DFT results

When Ru(acac)(CO)2 adsorbed on Ru/Si-terminated CsCl-type RuSi(110) (acac: acetylacetonate) is calculated with rev-vdW-DF2, the shortest Ru–Si bond length between adsorbate and surface is 2.31 angstrom, the shortest bond from adsorbate Ru to surface Ru is 2.75 angstrom, the shortest C–Ru bond length between adsorbate and surface is 2.04 angstrom, the maximum C–C bond distance in the adsorbate is 1.50 angstrom, the max. Ru-O bond length (adsorbate) is 2.11 angstrom and the max. C-O bond length (adsorbate) is 1.27 angstrom.